First-principles data

Calculations on N on Si's site next to Se on Si's site in diamond cubic Si in Fd-3m (charge 0, spin 1/2, about C3v symmetry, nucleus: N with 3 Si at 1.83 Å, part of the defect, 4.56 Å from the atom with the most spin) with HSE (remark: the cell is far too small for this state; sensitive to the k-mesh) yield a net p spin on the atom (in its PAW sphere) of 0.004 electrons.